First-principles data

(331)-oriented cubic MnMo surface (Fd-3m) / GGA-PBEsol / surface formation energy 3.17 J m⁻²
(201)-oriented monoclinic Se2Te surface (C2) / r²SCAN+rVV10 / surface formation energy 0.28 J m⁻²
(110)-oriented anti-Ruddlesden–Popper As2Ba4O surface, another termination / r²SCAN+rVV10 (remark: may be polar) / surface formation energy 1.01 J m⁻²
TaMnCo2 (Fm-3m), (331) surface / r²SCAN / surface formation energy 2.97 J m⁻²
VFe2B4 (Immm), (141) surface / r²SCAN / surface formation energy 2.59 J m⁻²
(210)-oriented tetragonal Hf3O8Pb surface (P-42m) / r²SCAN / surface formation energy 1.70 J m⁻²
(101)-oriented monoclinic Br4LiTl surface (P21/c) / r²SCAN+rVV10 / surface formation energy 0.21 J m⁻²
(010)-oriented orthorhombic F3Mo surface (Cmcm) / r²SCAN+U / surface formation energy 0.79 J m⁻²